Crystal & Space group & System & Functional & Remark & Result \\
\hline
Ag2HgGeTeS3 & P1 & - & PBE0 & doubtful: it includes the strain energy of another functional's geometry & E_mix (ref. Ag2HgGeTe4 and Ag2HgGeS4, both I-4) 20.66 meV/atom \\
LaPdMnGe2 & I-4m2 & - & PBEsol & - & lattice parameter a 4.239 Å; unit cell dimension c 10.40 Å; D_calc 7.917 g/cm3; mean nearest-neighbour distance 2.654 Å; minimum interatomic distance 2.504 Å \\
Ti3VMn4 & P4/mmm & neutral Ti vacancy (site 1 of 2), 32-atom cell & PBEsol & - & DOS within ~0.4 eV of E_F 0.986 states/eV per atom; spin polarization around the Fermi energy -17.01 %; total spin magnetic moment of the cell 7.054 μB; largest local magnetic moment (spin contribution) 1.233 μB \\
Zr2PdAu3 & P4mm & Cd substituting for Pd, 1 in 4 & AM05 & doubtful: it includes the strain energy of another functional's geometry & substitution energy 1.6 eV \\